r2SCAN meta-GGA run on CuTiSe2 in R3m, rhombohedral (remark: the magnetic order is undecided) finished: net magnetic moment μ = 0.25 μB per atom
r2SCAN meta-GGA run on Sr2LuGaSe5 in Cmc21, orthorhombic finished: net magnetic moment μ = 0.00 μB per atom